Calculated properties

compound & theory & remark & d$_{TS}$(C-N), breaking bond [Å] & magnitude of the TS imaginary frequency with the slab atoms held fixed [cm-1] & q$_{Bader}$(ads) at the TS [e] & ΔZPE‡ (forward) [eV] \\
\hline
the reaction CH2CNCH2* → CH2N* + CH2C* on Al-terminated θ-CuAl2(001) & rev-vdW-DF2 & the barrier may be too low, as DFT didn't follow the whole path & 2.28 & 112 & -2.38 & -0.12 \\
the reaction CH2NH* → CH2* + NH* on Al/Sc-terminated Al3Sc(111) & rev-vdW-DF2 & - & 2.05 & 533 & -1.96 & -0.11 \\
the reaction CHNH2* → NH2* + CH* on N-terminated ε-TaN(10-11) & rev-vdW-DF2 & - & 1.92 & 474 & -1.07 & -0.08 \\
CNH$_{2}$* → NH$_{2}$* + C* step on the tetragonal MoSi$_{2}$(112) surface with Si termination & rev-vdW-DF2 & - & 1.98 & 399 & -2.05 & -0.05 \\
decomposition of surface-bound CH$_{2}$NH to surface-bound CH$_{2}$ and NH on aluminum-terminated Al$_{3}$Ta(110) & rev-vdW-DF2 & - & 2.20 & 383 & -1.89 & -0.11 \\
(CH$_{3}$)$_{3}$CNH$_{2}$* → CH$_{3}$C(CH$_{3}$)CH$_{3}$* + NH$_{2}$* on the Mo/N-terminated β-Mo$_{2}$N(001) surface & rev-vdW-DF2 & - & 2.39 & 187 & -0.39 & -0.21 \\
CHNH$_{2}$* → NH$_{2}$* + CH* on Ru(10-15) & rev-vdW-DF2 & - & 1.96 & 439 & -0.54 & -0.12 \\
the reaction CH3NH2* → CH3* + NH2* on Ru/Si-terminated CsCl-type RuSi(110) & rev-vdW-DF2 & - & 2.31 & 500 & -0.29 & -0.22 \\
decomposition of surface-bound CH$_{2}$NH to surface-bound CH$_{2}$ and NH on silicon-terminated NbSi$_{2}$(10-12) & rev-vdW-DF2 & the surface itself rearranges & 2.01 & 484 & -1.41 & -0.11 \\
the reaction HCN* → CH* + N* on Co/Si-terminated CoSi(100) & rev-vdW-DF2 & - & 1.92 & 460 & -2.15 & -0.05 \\
the reaction CH3NC* → CH3N* + C* on Si-terminated C49-TiSi2(021) (axes a < c < b) & rev-vdW-DF2 & - & 1.91 & 406 & -2.68 & -0.06 \\
decomposition of surface-bound CH$_{3}$N(CH)CH$_{2}$ to surface-bound CH$_{3}$NCH$_{2}$ and CH on aluminum-terminated RuAl(100) & rev-vdW-DF2 & - & 2.36 & 246 & -2.62 & -0.11 \\
CHNH$_{2}$* dissociation to NH$_{2}$* + CH* on Si-terminated WSi$_{2}$(112) (tetragonal phase) & rev-vdW-DF2 & the surface itself rearranges & 1.98 & 452 & -1.67 & -0.06 \\
CCHN* → CHC* + N* on Al/Ni-terminated NiAl(110) & rev-vdW-DF2 & - & 1.97 & 435 & -2.72 & -0.10 \\